DFT results

Cu2InGaS4 (I-4) by DFT (r2SCAN) => arithmetic mean of the Voigt and Reuss shear moduli 32.17 GPa, aggregate Young's modulus Y (VRH) 84.91 GPa, Γ-point frequency of the computational cell's topmost phonon branch 340.2 1/cm, mixing enthalpy with respect to I-42d CuInS2 and I-42d CuGaS2 3.612 meV per atom, Poisson's ratio (Hill) 0.320, longitudinal wave velocity of the polycrystalline aggregate 5.141 km s⁻¹